## 2H-MoS2 (space group P63/mmc), P on S's site next to a vacancy of Mo, 2H polytype, at the measured lattice, charge -3, C1 but nearly Cs symmetry
RPBE results
remark: the structure may be metastable in r2SCAN
P–S bond length at the defect: 2.099 Å